DFT results

formula	symmetry	case	theory	remark	result
Bi3InTe4	I4/mmm	-	LAK	doubtful	near-Fermi-level density of states (DOS, window half-width ≈ 0.4 eV) 0.458 states/eV per atom
NaCl-type CeO (0 0 1)	-	t_film = 12.3 Å	MACE-MPA-0 (machine-learned potential)	-	surface energy per unit area 0.93 J m-2
HgSnS2 (11-20)	R-3m	t_film = 7.3 Å	DFT (PBEsol)	-	valence band maximum below the vacuum level 5.44 eV
ZnHg4Cd3Te8	Pm	neutral cadmium vacancy (VCd) (site 2 of 3), 32-atom simulation cell	r²SCAN+SOC	-	calculated HOMO-LUMO energy gap ΔE_HL 0.000 eV
Ga5InCu2P4S4	I-42m	-	hybrid DFT (HSE06)	-	calculated bandgap energy 1.69 eV
VAg3Se4	P-43m	neutral interstitial silver (Ag_i), 32-atom simulation cell	r²SCAN+D3(BJ)	-	calculated widest band gap in the vicinity of the Fermi level 0.383 eV; calculated HOMO-LUMO energy gap ΔE_HL 0.000 eV
2H-NbS2	-	-	DFT-LDA	-	near-Fermi-level density of states (DOS, window half-width ≈ 0.4 eV) 0.732 states/eV per atom
WIr3	Pm-3m	(111) surface, 6.7 Å film	DFT (r2SCAN)	-	work function φ 5.38 eV
Ru3VTe6	R-3	-	DFT (PBEsol)	-	near-Fermi-level density of states (DOS, window half-width ≈ 0.4 eV) 0.500 states/eV per atom; G_H 53.92 GPa; VRH Young's modulus 135.7 GPa; C11 160.1 GPa; C12 61.65 GPa; C13 66.01 GPa
FeAs4	C2/m	sulfur on the arsenic site (SAs) (next to 3 As and 1 Fe), 1 of 24 replaced	SCAN+rVV10	doubtful: it includes the strain energy of another functional's geometry	substitution energy E_sub 0.60 eV
Cu3Co (0 1 0)	C2/m	t_film = 4.9 Å	hybrid DFT (HSE06)	-	net spin moment 0.50 Bohr magnetons per atom
Ni2RhNb (0 0 1)	Pmmn	t_film = 9.2 Å	r²SCAN+rVV10	-	near-Fermi-level density of states (DOS, window half-width ≈ 0.2 eV) 0.748 states/eV per atom
Zn4RuSc2 (1 0 0)	P4/nmm	t_film = 6.7 Å	DFT (r2SCAN)	-	average nearest-neighbour interatomic distance 2.527 Å; z_max − z_min of the slab's atomic positions 6.026 Å; shortest interatomic distance d_min 2.487 Å
TaBa2O4 (0 0 1)	I4/mmm	t_film = 19.9 Å	DFT (r2SCAN)	-	calculated bandgap energy 0.00 eV
ScCu3Ga2	P63/mmc	(10-10) surface, 3.6 Å film	hybrid DFT (HSE06)	doubtful: it includes the strain energy of another functional's geometry	surface energy per unit area 1.40 J m-2
RuTi2Si2	P4/mbm	-	PET-MAD-S 1.6 (machine-learned potential)	-	E_f -0.84 eV atom⁻¹